Computed values

At the r²SCAN+rVV10 level, YScH2Cl4 (P-6m2) shows an Y 4d orbital occupancy per atom of 1.9, a Sc 3d orbital occupancy per atom of 1.6, a H 1s orbital occupancy per atom of 1.2, a centre of gravity of the occupied H 1s states with respect to the top of the valence band of -2.48 eV, a Cl 3p orbital occupancy per atom of 5.4 and a centre of gravity of the occupied Cl 3p states with respect to the top of the valence band of -2.63 eV.
At the r2SCAN level, Hf6CoZn5 (Immm) shows a Hf 5d orbital occupancy per atom of 3.5, a DOS-weighted average of E − E_F over occupied Hf 5d states of -1.96 eV, a Co 3d orbital occupancy per atom of 7.7, a DOS-weighted average of E − E_F over occupied Co 3d states of -2.43 eV, a Zn 3d orbital occupancy per atom of 9.9 and a DOS-weighted average of E − E_F over occupied Zn 3d states of -7.36 eV.
At the r²SCAN+U level, Na4CuPoO6 (C2/c) shows a Cu 3d orbital occupancy per atom of 9.2, a centre of gravity of the occupied Cu 3d states with respect to the top of the valence band of -3.38 eV, a Po 6p orbital occupancy per atom of 1.4, a centre of gravity of the occupied Po 6p states with respect to the top of the valence band of -4.67 eV, an O 2p orbital occupancy per atom of 5.1 and a centre of gravity of the occupied O 2p states with respect to the top of the valence band of -2.16 eV.
According to r²SCAN+rVV10, C13H10Cl2N2PdS (P-1) has a C 2p orbital occupancy per atom of 2.8, a centre of gravity of the occupied C 2p states with respect to the top of the valence band of -4.93 eV, a S 3p orbital occupancy per atom of 3.9, a centre of gravity of the occupied S 3p states with respect to the top of the valence band of -3.64 eV, a Cl 3p orbital occupancy per atom of 5.3 and a centre of gravity of the occupied Cl 3p states with respect to the top of the valence band of -2.47 eV.
According to r2SCAN, the Mg-Rh-Ga compound Mg3RhGa (Pmmn) has a Rh 4d orbital occupancy per atom of 8.9, a DOS-weighted average of E − E_F over occupied Rh 4d states of -2.33 eV, a Ga 4s orbital occupancy per atom of 1.5, a DOS-weighted average of E − E_F over occupied Ga 4s states of -6.76 eV, a Ga 4p orbital occupancy per atom of 3.4 and a DOS-weighted average of E − E_F over occupied Ga 4p states of -2.52 eV.
At the r²SCAN+U level, LiNiSi4O10 (P2/c) shows a Ni 3d orbital occupancy per atom of 7.8, a centre of gravity of the occupied Ni 3d states with respect to the top of the valence band of -4.40 eV, a Si 3p orbital occupancy per atom of 0.9, a centre of gravity of the occupied Si 3p states with respect to the top of the valence band of -4.84 eV, an O 2p orbital occupancy per atom of 5.2 and a centre of gravity of the occupied O 2p states with respect to the top of the valence band of -2.94 eV.
At the r2SCAN level, KScGe2O6 (C2/c) shows a Ge 4p orbital occupancy per atom of 1.0, a centre of gravity of the occupied Ge 4p states with respect to the top of the valence band of -3.75 eV, an O 2p orbital occupancy per atom of 5.1 and a centre of gravity of the occupied O 2p states with respect to the top of the valence band of -1.95 eV.
At the r2SCAN level, cesium iridium tungsten oxide (CsIrWO6) (Imma) shows an O 2p orbital occupancy per atom of 4.9 and a DOS-weighted average of E − E_F over occupied O 2p states of -4.09 eV.
According to r2SCAN, BaCu2Ga (Pmmn) has a Ga 4p orbital occupancy per atom of 3.2 and a DOS-weighted average of E − E_F over occupied Ga 4p states of -2.34 eV.
At the r2SCAN level, barium strontium aluminum silicide (BaSrAl2Si2) (P-3m1) shows a Ba 5p orbital occupancy per atom of 6.0, a DOS-weighted average of E − E_F over occupied Ba 5p states of -13.81 eV, an Al 3p orbital occupancy per atom of 2.6, a DOS-weighted average of E − E_F over occupied Al 3p states of -3.11 eV, a Si 3p orbital occupancy per atom of 3.5 and a DOS-weighted average of E − E_F over occupied Si 3p states of -2.84 eV.
According to r2SCAN, ruthenium manganese germanide (Ru2MnGe) (P4/mmm) has a Ge 4p orbital occupancy per atom of 2.8 and a DOS-weighted average of E − E_F over occupied Ge 4p states of -4.67 eV.
According to r2SCAN, Li2GaBS4 (I-4) has a Ga 4s orbital occupancy per atom of 1.0, a centre of gravity of the occupied Ga 4s states with respect to the top of the valence band of -7.26 eV, a Ga 4p orbital occupancy per atom of 1.7, a B 2p orbital occupancy per atom of 2.3, a S 3p orbital occupancy per atom of 4.7 and a centre of gravity of the occupied S 3p states with respect to the top of the valence band of -2.21 eV.
According to r2SCAN, silver ruthenium fluoride (AgRuF6) (F-43m) has an Ag 4d orbital occupancy per atom of 10, a centre of gravity of the occupied Ag 4d states with respect to the top of the valence band of -0.44 eV, a Ru 4d orbital occupancy per atom of 5.2, a centre of gravity of the occupied Ru 4d states with respect to the top of the valence band of -4.64 eV, a F 2p orbital occupancy per atom of 5.5 and a centre of gravity of the occupied F 2p states with respect to the top of the valence band of -3.39 eV.
At the r2SCAN level, yttrium aluminum silicide (Y2Al3Si2) (C2/m) shows an Y 4d orbital occupancy per atom of 2.4, a DOS-weighted average of E − E_F over occupied Y 4d states of -2.43 eV, an Al 3p orbital occupancy per atom of 2.0, a DOS-weighted average of E − E_F over occupied Al 3p states of -3.65 eV, a Si 3p orbital occupancy per atom of 2.9 and a DOS-weighted average of E − E_F over occupied Si 3p states of -3.55 eV.
At the r²SCAN+rVV10 level, C8H4FN3O3 (P-1) shows a N 2p orbital occupancy per atom of 3.0, a centre of gravity of the occupied N 2p states with respect to the top of the valence band of -5.44 eV, a F 2p orbital occupancy per atom of 5.3 and a centre of gravity of the occupied F 2p states with respect to the top of the valence band of -6.04 eV.
According to r2SCAN, the Ba-Au-Ga compound Ba2Au3Ga6 (P-62m) has a Ga 4p orbital occupancy per atom of 2.2 and a DOS-weighted average of E − E_F over occupied Ga 4p states of -3.01 eV.
At the r2SCAN level, LaSbO4 (P21/c) shows a La 5d orbital occupancy per atom of 1.1, a centre of gravity of the occupied La 5d states with respect to the top of the valence band of -2.14 eV, a La 4f orbital occupancy per atom of 0.2, a centre of gravity of the occupied La 4f states with respect to the top of the valence band of -1.15 eV, a Sb 5s orbital occupancy per atom of 0.7 and a centre of gravity of the occupied Sb 5s states with respect to the top of the valence band of -7.71 eV.
At the r2SCAN level, Cu5O2(AsO4)2 (P-1) shows a Cu 3d orbital occupancy per atom of 9.2, a centre of gravity of the occupied Cu 3d states with respect to the top of the valence band of -2.35 eV, an As 4s orbital occupancy per atom of 0.5, a centre of gravity of the occupied As 4s states with respect to the top of the valence band of -10.29 eV, an As 4p orbital occupancy per atom of 1.2 and a centre of gravity of the occupied As 4p states with respect to the top of the valence band of -6.42 eV.
At the r2SCAN level, RbK2TcO4 (I-42m) shows an O 2p orbital occupancy per atom of 4.9 and a centre of gravity of the occupied O 2p states with respect to the top of the valence band of -4.01 eV.
According to r2SCAN, gallium niobium oxide (GaNbO4) (Pnc2) has a Ga 4s orbital occupancy per atom of 0.5, a centre of gravity of the occupied Ga 4s states with respect to the top of the valence band of -5.77 eV, a Ga 4p orbital occupancy per atom of 0.7, a centre of gravity of the occupied Ga 4p states with respect to the top of the valence band of -3.83 eV, a Nb 4d orbital occupancy per atom of 2.5 and a centre of gravity of the occupied Nb 4d states with respect to the top of the valence band of -3.83 eV.
At the r2SCAN level, the Hf-Nb-Mn-Al compound Hf2NbMn8Al (P3m1) shows an Al 3p orbital occupancy per atom of 2.7 and a DOS-weighted average of E − E_F over occupied Al 3p states of -3.17 eV.
At the r²SCAN+rVV10 level, C9H16O5Si2 (C2/c) shows a H 1s orbital occupancy per atom of 0.8, a centre of gravity of the occupied H 1s states with respect to the top of the valence band of -5.21 eV, a Si 3p orbital occupancy per atom of 1.2, a centre of gravity of the occupied Si 3p states with respect to the top of the valence band of -4.92 eV, a C 2p orbital occupancy per atom of 3.0 and a centre of gravity of the occupied C 2p states with respect to the top of the valence band of -3.93 eV.
At the r2SCAN level, EuZrSi3O9 (P-6c2) shows a Eu 5d orbital occupancy per atom of 0.6, a centre of gravity of the occupied Eu 5d states with respect to the top of the valence band of -6.71 eV, a Eu 4f orbital occupancy per atom of 7.0, a centre of gravity of the occupied Eu 4f states with respect to the top of the valence band of -0.09 eV, a Zr 4d orbital occupancy per atom of 1.7 and a centre of gravity of the occupied Zr 4d states with respect to the top of the valence band of -7.51 eV.
At the r2SCAN level, Na2SeF6 (P-31m) shows a Se 4p orbital occupancy per atom of 1.6, a centre of gravity of the occupied Se 4p states with respect to the top of the valence band of -6.23 eV, a F 2p orbital occupancy per atom of 5.5 and a centre of gravity of the occupied F 2p states with respect to the top of the valence band of -3.16 eV.
At the r²SCAN+U+rVV10 level, Cs2MoBr2Cl4 (I4/mmm) shows a Cs 5p orbital occupancy per atom of 6.0, a centre of gravity of the occupied Cs 5p states with respect to the top of the valence band of -6.40 eV, a Mo 4d orbital occupancy per atom of 4.4, a Br 4p orbital occupancy per atom of 5.5, a centre of gravity of the occupied Br 4p states with respect to the top of the valence band of -1.13 eV and a Cl 3p orbital occupancy per atom of 5.5.
At the r²SCAN+rVV10 level, thallium indium chloride (TlIn5Cl6) (C2/m) shows a Tl 6s orbital occupancy per atom of 1.9, a centre of gravity of the occupied Tl 6s states with respect to the top of the valence band of -5.11 eV, a Tl 6p orbital occupancy per atom of 0.8, an In 5s orbital occupancy per atom of 1.8, a centre of gravity of the occupied In 5s states with respect to the top of the valence band of -2.91 eV and an In 5p orbital occupancy per atom of 0.9.
At the r2SCAN level, the La-Au-Al compound LaAu6Al4 (P-6m2) shows an Al 3p orbital occupancy per atom of 2.4 and a DOS-weighted average of E − E_F over occupied Al 3p states of -3.98 eV.
At the r2SCAN level, manganese iron arsenide (Mn3FeAs2) (Ibam) shows a Mn 3d orbital occupancy per atom of 5.6, a DOS-weighted average of E − E_F over occupied Mn 3d states of -3.28 eV, a Fe 3d orbital occupancy per atom of 6.8, a DOS-weighted average of E − E_F over occupied Fe 3d states of -2.61 eV, an As 4s orbital occupancy per atom of 1.7 and a DOS-weighted average of E − E_F over occupied As 4s states of -12.27 eV.
At the r²SCAN+rVV10 level, Ra6Se5S (C2/m) shows a Se 4p orbital occupancy per atom of 5.5, a centre of gravity of the occupied Se 4p states with respect to the top of the valence band of -0.66 eV, a S 3p orbital occupancy per atom of 5.5 and a centre of gravity of the occupied S 3p states with respect to the top of the valence band of -0.80 eV.
At the r²SCAN+rVV10 level, thallium uranium telluride (Tl2UTe3) (C2/m) shows a Tl 6s orbital occupancy per atom of 1.9, a DOS-weighted average of E − E_F over occupied Tl 6s states of -4.80 eV, a Tl 6p orbital occupancy per atom of 1.1, a U 6d orbital occupancy per atom of 2.4, a U 5f orbital occupancy per atom of 2.9 and a DOS-weighted average of E − E_F over occupied U 5f states of -0.73 eV.
According to r²SCAN+U, Sr2NiSbO6 (C2/m) has an O 2p orbital occupancy per atom of 5.2 and a DOS-weighted average of E − E_F over occupied O 2p states of -2.27 eV.
According to r2SCAN, RbIn(SeO4)2 (R-3) has a Se 4p orbital occupancy per atom of 1.4, a centre of gravity of the occupied Se 4p states with respect to the top of the valence band of -5.03 eV, an O 2p orbital occupancy per atom of 4.9 and a centre of gravity of the occupied O 2p states with respect to the top of the valence band of -1.92 eV.